First-principles data

## AlH6O12U3 [R-3, rhombohedral]
PET-OMat, quasi-harmonic to first order, on a structure that the potential relaxed and DFT didn't results
mean linear thermal expansion at 300 K by a learned potential: 13.2 10⁻⁶/K
mean linear thermal expansion from 300 to 1000 K by a learned potential: 16.0 10⁻⁶/K
mean Grüneisen parameter at 300 K by a learned potential: 0.75
thermal pressure coefficient at 300 K by a learned potential: 1.75 MPa/K
thermal expansion along a at 300 K by a learned potential: 13.6 10⁻⁶/K
thermal expansion along b at 300 K by a learned potential: 13.6 10⁻⁶/K